DFT results

With HSE06 on r2SCAN geometries, we obtain for a Ga atom (bonded to 5 O; 2.92 Å from the defect) at interstitial H (charge +1; as a hydroxyl; nearest metals Ga at 2.3 Å, Ga at 2.6 Å, Ga at 2.7 Å, Ga at 2.8 Å and Ga at 2.9 Å) in amorphous Ga2O3 (remark: such values missed their lab check; a learned potential made the glass; includes a lasting rearrangement of the glass) a ⁷¹Ga NMR quadrupolar coupling parameter C_Q of 19.8 MHz. With LAK on r2SCAN geometries, we obtain for a Ga atom (bonded to 4 O at 1.84 to 1.87 Å) in low-density amorphous InGaZnO₄ (5.53 g/cm³) (quenched structure 8, no defects) (remark: such values missed their lab check; a learned potential made the glass) a ⁷¹Ga NMR quadrupolar coupling parameter C_Q of 11.3 MHz. Calculations on a Ga atom (bonded to 4 O; to 5 O without the defect; 2.37 Å from the defect) at an O vacancy (charge +2; the missing O was bonded to 4 Ga; nearest metals Ga at 1.9 Å, Ga at 2.1 Å, Ga at 2.2 Å, Ga at 2.4 Å and Ga at 3.6 Å) in amorphous oxide of Ga and Zn in the atomic ratio 5:1 with LAK on r2SCAN geometries (remark: such values missed their lab check; a learned potential made the glass) yield a ⁷¹Ga NMR quadrupolar coupling parameter C_Q of 10.1 MHz. With HSE06 on r2SCAN geometries, we obtain for a Ga atom (neighbours O at 1.79, 1.83, 1.88 and 1.90 Å; nearest metal Ga at 2.91 Å; 2.97 Å from the defect) at interstitial H (charge +1; as a hydroxyl; nearest metals Ga at 2.4 Å, Ga at 2.6 Å, In at 2.6 Å, Ga at 2.8 Å and Ga at 2.9 Å) in amorphous In-Ga-Zn oxide (In:Ga:Zn = 1:4:1) (remark: such values missed their lab check; a learned potential made the glass; includes a lasting rearrangement of the glass) a ⁷¹Ga NMR quadrupolar coupling parameter C_Q of 22.6 MHz and an asymmetry η_Q of the quadrupole coupling tensor of 0.29. With r²SCAN, we obtain for a Ga atom (bonded to 4 O at 1.82 to 1.92 Å) in amorphous indium gallium zinc oxide with an atomic ratio of In:Ga:Zn = 1:3:2 (quenched structure 2, no defects) (remark: such values missed their lab check; a learned potential made the glass) a ⁷¹Ga NMR quadrupolar coupling parameter C_Q of -10.5 MHz and an asymmetry η_Q of the quadrupole coupling tensor of 0.62. Calculations on a Ga atom (bonded to 4 O at 1.82 to 1.87 Å) in amorphous oxide of In and Ga in the atomic ratio 3:1 (quenched structure 4, no defects) with r²SCAN (remark: such values missed their lab check; a learned potential made the glass) yield a ⁷¹Ga NMR quadrupolar coupling parameter C_Q of 9.2 MHz and an asymmetry η_Q of the quadrupole coupling tensor of 0.56. Calculations on a Ga atom (bonded to 4 O; 3.33 Å from the defect) at an O vacancy holding one H (charge -1; as H on metal; the missing O was bonded to 1 In, 1 Ga and 1 Zn; nearest metals In at 2.0 Å, Zn at 2.1 Å, Ga at 2.6 Å, Ga at 3.2 Å and Zn at 3.5 Å) in amorphous indium gallium zinc oxide with an atomic ratio of In:Ga:Zn = 1:2:1 with r²SCAN (remark: such values missed their lab check; a learned potential made the glass; metals trap two of the electrons, and in HSE06 such forms are almost never as stable as charge +1; includes a lasting rearrangement of the glass) yield a ⁷¹Ga NMR quadrupolar coupling parameter C_Q of 9.7 MHz and an asymmetry η_Q of the quadrupole coupling tensor of 0.60. With HSE06 on r2SCAN geometries, we obtain for a Ga atom (bonded to 4 O; to 5 O without the defect; 2.17 Å from the defect) at an O vacancy (charge 0; the missing O was bonded to 2 In and 2 Ga; nearest metals In at 1.9 Å, Ga at 2.2 Å, In at 2.3 Å, Ga at 2.4 Å and In at 2.9 Å) in amorphous indium gallium zinc oxide with an atomic ratio of In:Ga:Zn = 3:2:1 (remark: such values missed their lab check; a learned potential made the glass) a ⁷¹Ga NMR quadrupolar coupling parameter C_Q of -15.7 MHz. Calculations on a Ga atom (bonded to 4 O at 1.79 to 1.89 Å) in amorphous oxide of In and Ga in the atomic ratio 1:5 (quenched structure 2, no defects) with LAK on r2SCAN geometries (remark: such values missed their lab check; a learned potential made the glass) yield a ⁷¹Ga NMR quadrupolar coupling parameter C_Q of -21.6 MHz. With LAK on r2SCAN geometries, we obtain for a Ga atom (with a share of the trapped electrons; neighbours O at 1.88, 1.89 and 1.92 Å; nearest metal Ga at 2.41 Å; 4.38 Å from the defect) at interstitial H (charge -1; as a hydroxyl; nearest metals Ga at 2.5 Å, Ga at 2.5 Å, Zn at 2.9 Å, Ga at 3.0 Å and Ga at 3.2 Å) in amorphous Ga-Zn oxide (Ga:Zn = 2:1) (remark: such values missed their lab check; a learned potential made the glass; metals trap two of the electrons, and in HSE06 such forms are almost never as stable as charge +1; includes a lasting rearrangement of the glass) a ⁷¹Ga NMR quadrupolar coupling parameter C_Q of -22.6 MHz and an asymmetry η_Q of the quadrupole coupling tensor of 0.26. With LAK on r2SCAN geometries, we obtain for a Ga atom (bonded to 4 O; 3.47 Å from the defect) at interstitial H (charge -1; as H on metal; nearest metals Zn at 1.7 Å, In at 2.0 Å, Ga at 2.5 Å, Zn at 3.0 Å and In at 3.1 Å) in amorphous In-Ga-Zn oxide (In:Ga:Zn = 4:2:3) (remark: such values missed their lab check; a learned potential made the glass; usually not the lowest form at this charge; includes a lasting rearrangement of the glass) a ⁷¹Ga NMR quadrupolar coupling parameter C_Q of 16.0 MHz. Calculations on a Ga atom (bonded to 4 O at 1.79 to 1.94 Å) in amorphous indium gallium zinc oxide with an atomic ratio of In:Ga:Zn = 1:1:2 (quenched structure 6, no defects) with LAK on r2SCAN geometries (remark: such values missed their lab check; a learned potential made the glass; the sign means little, as η is near 1) yield a ⁷¹Ga NMR quadrupolar coupling parameter C_Q of 14.1 MHz. Calculations on a Ga atom (bonded to 4 O; 2.85 Å from the defect) at interstitial H (charge +1; as a hydroxyl; nearest metals Ga at 2.3 Å, Ga at 2.3 Å, Ga at 2.5 Å, Ga at 2.9 Å and In at 3.2 Å) in amorphous In-Ga oxide (In:Ga = 1:1) with HSE06 on r2SCAN geometries (remark: such values missed their lab check; a learned potential made the glass) yield a ⁷¹Ga NMR quadrupolar coupling parameter C_Q of -16.2 MHz. Calculations on a Ga atom (bonded to 4 O; to 5 O without the defect; 2.44 Å from the defect) at an O vacancy (charge 0; the missing O was bonded to 2 In, 1 Ga and 1 Zn; nearest metals Zn at 1.4 Å, In at 2.3 Å, In at 2.4 Å, Ga at 2.4 Å and Zn at 3.5 Å) in amorphous indium gallium zinc oxide with an atomic ratio of In:Ga:Zn = 2:1:1 with LAK on r2SCAN geometries (remark: such values missed their lab check; a learned potential made the glass; it may ionize in a larger cell) yield a ⁷¹Ga NMR quadrupolar coupling parameter C_Q of 21.5 MHz. Calculations on a Ga atom (bonded to 4 O; 2.52 Å from the defect) at interstitial H (charge -1; as a hydroxyl; nearest metals Zn at 2.3 Å, Ga at 2.3 Å, Ga at 2.5 Å, Ga at 3.2 Å and Zn at 3.3 Å) in amorphous oxide of Ga and Zn in the atomic ratio 1:1 with r²SCAN (remark: such values missed their lab check; a learned potential made the glass; it may ionize in a larger cell; metals trap two of the electrons, and in HSE06 such forms are almost never as stable as charge +1; includes a lasting rearrangement of the glass) yield a ⁷¹Ga NMR quadrupolar coupling parameter C_Q of 29.2 MHz and an asymmetry η_Q of the quadrupole coupling tensor of 0.46. With LAK on r2SCAN geometries, we obtain for a Ga atom (bonded to 4 O; 3.63 Å from the defect) at an O vacancy (charge +2; the missing O was bonded to 3 In; nearest metals In at 2.2 Å, In at 2.9 Å, In at 3.0 Å, Zn at 3.1 Å and Ga at 3.6 Å) in amorphous indium gallium zinc oxide with an atomic ratio of In:Ga:Zn = 2:1:2 (remark: such values missed their lab check; a learned potential made the glass) a ⁷¹Ga NMR quadrupolar coupling parameter C_Q of 16.3 MHz.